Calculated properties

At the PBEsol level, cubic CaYCuAl (No. 216) (lattice fixed to that of CaYCuGa) shows a density of states within about 0.2 eV of the Fermi energy of 0.617 states/eV per atom, a Fermi-surface average of vF of 4.542 10⁵ m/s, an isotropically averaged Drude plasma energy of 4.604 eV and a directionally averaged resistivity–mean free path product of 12.03 10⁻¹⁶ Ω m². At the optPBE-vdW level, orthorhombic MoCu3 (No. 59) shows a density of states within about 0.2 eV of the Fermi energy of 0.919 states/eV per atom.